First-principles data

SevenNet-l3i5 (machine-learned potential) gives Ni2In-type calcium dihydride (initially P63/mmc) an enthalpy of formation of -0.49 eV atom⁻¹. Experiment gives CaH2 (Pnma) a formation enthalpy of -189 kJ/mol (298.15 K).
MS-B86bl predicts that Mg2BeHg9S6Te6 (space group Cm, No. 8) (remark: doubtful: it includes the strain energy of another functional's geometry) has an enthalpy of formation of -0.29 eV atom⁻¹.
GGA-PBEsol gives NaAgTlAlS4 (space group I-4) an enthalpy of formation of -0.65 eV atom⁻¹.
GGA-PBEsol predicts that GaAlAs2 (space group Pmc21) has an enthalpy of formation of -0.38 eV atom⁻¹.
r²SCAN gives Zn6SSe2Te3 (space group Amm2, No. 38) an enthalpy of formation of -0.69 eV atom⁻¹.
GGA-PBEsol predicts that HfZrNi8As4 (space group Cmmm, No. 65) has an enthalpy of formation of -0.59 eV atom⁻¹.
HSE gives MgHg2Be2Te5 (space group Imm2, No. 44) an enthalpy of formation of -0.45 eV atom⁻¹.
PET-MAD-S 1.6 (machine-learned potential) predicts that Hg3Zn5S7Se (space group P3m1, No. 156) has an enthalpy of formation of -0.67 eV atom⁻¹.